Computed values

crystal  case  functional  remark  post-impact energy of the relaxed slab and all species leaving it, kinetic energy excluded, with respect to the original slab and the isolated projectile [eV]
bare Si0.5Ge0.5(100), with buckled dimers (p(2×2))  one impact of a neutral 50 eV Ar atom, incident along the normal, aimed at a point 0.1 Å from the middle of the widest gap between the top atoms, on a line that passes 0.51 Å from Ge 2.9 Å below the top and 1.52 Å from Ge 4.3 Å below the top, slab at 0 K  DFT-r2SCAN  not checked against measurements; the slab is thin for this impact; not converged with the k-mesh; one trajectory, not a mean  7.87
bare monoclinic HfO2(-111)  one impact of a neutral 50 eV Ar atom, incident at 55° from the normal, on a line that passes 1.49 Å from O 0.6 Å below the top and 0.70 Å from Hf 0.9 Å below the top, slab at 0 K  DFT-r2SCAN  not checked against measurements; one trajectory, not a mean  2.44